Simulation summary

We ran rev-vdW-DF2 on the band of the free O-H stretch of hydrogen-bonded OH2 bonded to La (one mode per cell) at the reacting site after the step La-O-H* + Hf(NMe2)4 → La-O-Hf(NMe2)3* + HNMe2 (earlier: LaCp3 binds at O-H and loses Cp as CpH, then H2O replaces the grafted group's Cp with OH, releasing CpH (twice)) on alpha-cristobalite SiO2 (101) surface carrying 4.9 × 10¹⁴ single silanols/cm² (cell area 1.6 nm²) (remark: not checked against measurements; other bonds also changed, which the equation doesn't show; the product may have lower forms) and found that its surface-normal component of the infrared intensity per cell is 21 km/mol.